DFT results

DFT-HSE06 run on AuCrS₂ (No. 194) finished: calculated electronic band gap = 1.9 eV
DFT-r2SCAN run on D019 Fe₃Sn (No. 194) finished: magnetization μ_0M (r2SCAN) = 1.65 T, magnetic anisotropy field μ₀H_K calculated self-consistently with r²SCAN = 1.9 T, theoretical limit of the maximum energy product (self-consistent r2SCAN) = 540 kJ/m³, self-consistent r2SCAN magnetic hardness parameter = 0.77
DFT-r2SCAN run on Li3ScNi2 (P3) finished: formation energy from the elements = -0.2 eV atom⁻¹
r²SCAN+U run on Cu4SiO6 (C222) finished: cell volume per atom = 11 A^3/atom